* H-passivated Si0.5Ge0.5(100)-2×1 (one H on every dimer atom) after an uptake of 0.8 HCl/nm², recoil ejection of SiH2 from the surface, 6.202 eV center-of-mass recoil of SiH2 along the outward normal, with its Si atom 1.84 Å below the highest atom and 2 Si-Si bonds to the substrate, cell area 1.22 nm², T = 0 K, one trajectory: r2SCAN molecular dynamics magnetisation integrated within the SiH2 group's atomic spheres at t = 153.81 fs 0.00 Bohr magnetons, magnetisation integrated within the SiH2 group's atomic spheres at t = 197.81 fs 0.00 Bohr magnetons